First-principles data

formula & space group & functional & first-neighbor distance r(O–H) [Å] & first-neighbor distance r(C–H) [Å] & shortest N–N distance [Å] & first-neighbor distance r(C–N) [Å] & first-neighbor distance r(Cu–N) [Å] \\
\hline
C₁₂H₁₂CuN₁₀O₂ & P2₁/c & r²SCAN+rVV10 & 0.98 & 1.08 & 1.31 & 1.33 & 2.00 \\